{"formula": "Ca2PtCu2", "sg": "Immm", "xc": "r²SCAN", "imaginary part of the dielectric constant due to interband transitions at 3 eV": 9.5, "imaginary part of the dielectric constant due to interband transitions at 5 eV": 4.8}
{"formula": "SrRhPdAs2", "sg": "I-4m2", "xc": "r²SCAN", "imaginary part of the dielectric constant due to interband transitions at 0.5 eV": 60, "imaginary part of the dielectric constant due to interband transitions at 0.75 eV": 30, "imaginary part of the dielectric constant due to interband transitions at 1 eV": 15, "imaginary part of the dielectric constant due to interband transitions at 1.25 eV": 14, "imaginary part of the dielectric constant due to interband transitions at 1.5 eV": 14, "imaginary part of the dielectric constant due to interband transitions at 2 eV": 10}
{"formula": "La4Cu2Au5", "sg": "P2/m", "xc": "r²SCAN", "imaginary part of the dielectric constant due to interband transitions at 3 eV": 8.9, "imaginary part of the dielectric constant due to interband transitions at 5 eV": 6.5}
{"formula": "Hf2TiNiRh2Al3", "sg": "Amm2", "xc": "r²SCAN", "imaginary part of the dielectric constant due to interband transitions at 3 eV": 16, "imaginary part of the dielectric constant due to interband transitions at 5 eV": 9.3}